La2ScInO6 [R3] | r²SCAN | net spin moment 0.00 μB/atom